{"compound": "Cu", "space_group": "Fm-3m", "system": "under a constant hydrostatic pressure of 8 GPa, in tension along [111], other stresses relaxed, stress and strain counted from the hydrostatic state", "method": "r2SCAN", "volumetric strain at a tensile strain of 1% [%]": 0.5, "volumetric strain at a tensile strain of 2.5% [%]": 1.2, "volumetric strain at a tensile strain of 5% [%]": 2.6, "volumetric strain at a tensile strain of 7.5% [%]": 4.2, "volumetric strain at a tensile strain of 10% [%]": 5.8}
{"compound": "cubic Ta", "space_group": "Im-3m, No. 229", "system": "[111] tensile test under a steady hydrostatic tensile preload of 2 GPa, otherwise free to deform, stress and strain zeroed after preloading", "method": "r2SCAN", "volumetric strain at a tensile strain of 1% [%]": 0.3, "volumetric strain at a tensile strain of 2.5% [%]": 0.9, "volumetric strain at a tensile strain of 5% [%]": 1.8, "volumetric strain at a tensile strain of 7.5% [%]": 2.5, "volumetric strain at a tensile strain of 8.8% [%]": 2.6}
{"compound": "cubic InP", "space_group": "F-43m, No. 216", "system": "[100] compression with full transverse and shear relaxation", "method": "r2SCAN", "relative volume change at 0.8% compressive strain [%]": -0.2, "relative volume change at 2% compressive strain [%]": -0.6, "relative volume change at 4% compressive strain [%]": -1.1, "relative volume change at 6% compressive strain [%]": -1.7, "relative volume change at 8% compressive strain [%]": -2.3, "relative volume change at 10% compressive strain [%]": -2.9}
{"compound": "cubic CoSi2", "space_group": "Fm-3m, No. 225", "system": "fluorite phase, compressive loading parallel to [111], uniaxial stress condition", "method": "r2SCAN", "remark": "past the first instability in r2SCAN", "relative volume change at 19.3% compressive strain [%]": -8.9, "relative volume change at 19.7% compressive strain [%]": -8.9, "relative volume change at 20% compressive strain [%]": -8.8, "relative volume change at 20.5% compressive strain [%]": -8.8, "relative volume change at 21% compressive strain [%]": -8.7, "relative volume change at 22% compressive strain [%]": -6.9}
{"compound": "cubic AlAs", "space_group": "F-43m, No. 216", "system": "under [100] uniaxial tensile stress", "method": "r2SCAN", "volumetric strain at a tensile strain of 1% [%]": 0.4, "volumetric strain at a tensile strain of 2.5% [%]": 0.9, "volumetric strain at a tensile strain of 5% [%]": 1.9, "volumetric strain at a tensile strain of 7.5% [%]": 3.1, "volumetric strain at a tensile strain of 10% [%]": 4.1, "volumetric strain at a tensile strain of 12.5% [%]": 5.5}
{"compound": "cubic Al", "space_group": "Fm-3m, No. 225", "system": "sheared along [110] on (001), cell otherwise free to relax", "method": "r2SCAN", "remark": "past the first instability in r2SCAN", "shear-induced dilatation at 21% shear strain [%]": 4.1, "shear-induced dilatation at 22.5% shear strain [%]": 4.6, "shear-induced dilatation at 24.5% shear strain [%]": 5.3, "shear-induced dilatation at 28% shear strain [%]": 6.5}
{"compound": "cubic Mo", "space_group": "Im-3m, No. 229", "system": "[110] compression with full transverse and shear relaxation", "method": "r2SCAN", "relative volume change at 11% compressive strain [%]": -2.4, "relative volume change at 12% compressive strain [%]": -2.2, "relative volume change at 13% compressive strain [%]": -2.0, "relative volume change at 14% compressive strain [%]": -1.4}
{"compound": "cubic GaAs", "space_group": "F-43m, No. 216", "system": "[111] tensile test under a steady hydrostatic tensile preload of 2 GPa, otherwise free to deform, stress and strain zeroed after preloading", "method": "r2SCAN", "volumetric strain at a tensile strain of 13.8% [%]": 11.5, "volumetric strain at a tensile strain of 15% [%]": 12.7, "volumetric strain at a tensile strain of 17.5% [%]": 15.3}
{"compound": "TaN", "space_group": "P-6m2", "system": "WC-type structure, in shear on (0001) along [1-100], other stresses relaxed", "method": "r2SCAN", "shear-induced dilatation at 17.5% shear strain [%]": 2.5, "shear-induced dilatation at 19.2% shear strain [%]": 3.0, "shear-induced dilatation at 21% shear strain [%]": 3.5}
{"compound": "NiSi", "space_group": "Pnma", "system": "MnP-type structure, axes b < a < c, in tension along [100], other stresses relaxed", "method": "r2SCAN", "volumetric strain at a tensile strain of 1% [%]": 0.3, "volumetric strain at a tensile strain of 2.5% [%]": 0.7, "volumetric strain at a tensile strain of 3.1% [%]": 0.8, "volumetric strain at a tensile strain of 3.8% [%]": 0.9, "volumetric strain at a tensile strain of 4.1% [%]": 0.9}
{"compound": "TiN", "space_group": "Fm-3m", "system": "in uniaxial strain normal to (111), lateral lattice held", "method": "r2SCAN", "remark": "past the first instability in r2SCAN", "volumetric strain at a tensile strain of 33% [%]": 33.0, "volumetric strain at a tensile strain of 36% [%]": 36.0, "volumetric strain at a tensile strain of 39% [%]": 39.0, "volumetric strain at a tensile strain of 42% [%]": 42.0, "volumetric strain at a tensile strain of 45% [%]": 45.0, "volumetric strain at a tensile strain of 48% [%]": 48.0}
{"compound": "NbN", "space_group": "Fm-3m", "system": "in tension along [111], other stresses relaxed", "method": "r2SCAN", "remark": "in r2SCAN the structure is unstable, or nearly so, even before it's strained", "volumetric strain at a tensile strain of 30% [%]": 10.4, "volumetric strain at a tensile strain of 32.5% [%]": 11.8, "volumetric strain at a tensile strain of 35% [%]": 13.6, "volumetric strain at a tensile strain of 37.5% [%]": 15.4, "volumetric strain at a tensile strain of 40% [%]": 17.2, "volumetric strain at a tensile strain of 42.5% [%]": 19.0}
{"compound": "Si", "space_group": "Fd-3m, No. 227", "system": "ordered Sb-for-Si substitution (1 per 16 Si sites), F-43m Si15Sb cell, zero net charge, (111)[11-2] shear deformation with all other strains free to relax", "method": "r2SCAN", "shear-induced dilatation at 21% shear strain [%]": -1.3, "shear-induced dilatation at 24.5% shear strain [%]": -1.9, "shear-induced dilatation at 28% shear strain [%]": -2.5, "shear-induced dilatation at 31.5% shear strain [%]": -3.3, "shear-induced dilatation at 35% shear strain [%]": -4.1, "shear-induced dilatation at 38.5% shear strain [%]": -5.0}
{"compound": "W", "space_group": "Im-3m", "system": "in shear on (112) along [11-1], other stresses relaxed", "method": "r2SCAN", "shear-induced dilatation at 1.4% shear strain [%]": 0.0, "shear-induced dilatation at 3.5% shear strain [%]": 0.1, "shear-induced dilatation at 7% shear strain [%]": 0.2, "shear-induced dilatation at 10.5% shear strain [%]": 0.5, "shear-induced dilatation at 14% shear strain [%]": 0.9, "shear-induced dilatation at 17.5% shear strain [%]": 1.4}
{"compound": "SiO2", "space_group": "P3121", "system": "α-quartz structure, in shear on (10-11) along [-12-10], other stresses relaxed", "method": "r2SCAN", "remark": "the indices depend on the axes' setting, which may be turned 180° about c from the usual one", "shear-induced dilatation at 21% shear strain [%]": -6.6, "shear-induced dilatation at 24.5% shear strain [%]": -7.9, "shear-induced dilatation at 28% shear strain [%]": -8.9, "shear-induced dilatation at 31.5% shear strain [%]": -9.5, "shear-induced dilatation at 33.2% shear strain [%]": -9.4, "shear-induced dilatation at 35% shear strain [%]": -9.4}
{"compound": "Ga2O3", "space_group": "C2/m", "system": "β-gallia-type structure, axes b < c < a, β = 104°, in hydrostatic tension", "method": "r2SCAN", "remark": "past the first instability in r2SCAN", "volumetric strain at 4% mean normal strain [%]": 12.5, "volumetric strain at 4.5% mean normal strain [%]": 14.1, "volumetric strain at 4.8% mean normal strain [%]": 14.9}